- gaseous SnFCl3, name: trichlorofluorotin: ωB97M-V//ωB97X-D3(BJ) change in the cation's energy on relaxing from the neutral's geometry -0.86 eV, change in the anion's energy on relaxing from the neutral's geometry -1.22 eV
- gaseous SnMe2(OMe), name: methoxodimethyltin: ωB97M-V//ωB97X-D3(BJ) change in the cation's energy on relaxing from the neutral's geometry -1.02 eV, change in the anion's energy on relaxing from the neutral's geometry -0.60 eV
- gaseous GaCl(AsH3), name: (arsine)chlorogallium: ωB97M-V//ωB97X-D3(BJ) change in the cation's energy on relaxing from the neutral's geometry -0.78 eV, change in the anion's energy on relaxing from the neutral's geometry -0.13 eV
- gaseous AlCl2(SH), name: dichloro(sulfanyl)aluminium: ωB97M-V//ωB97X-D3(BJ) change in the cation's energy on relaxing from the neutral's geometry -0.49 eV